DFT results

interstitial O in amorphous InGaZnO4 of low density (5.53 g/cm³), at a site where it rests at charge 0 as a peroxide ion, with O bonded to Zn at 2.05 Å, Zn at 2.05 Å, Zn at 2.35 Å, and O bonded to Zn at 2.14 Å, In at 2.20 Å, In at 2.26 Å by DFT (r2SCAN) (remark: a learned potential made the glass; not checked against measurements, and a related check on crystals missed; the RPA puts such levels lower in energy; one site in one model) -> Ec − ε(2-/0) 0.82 eV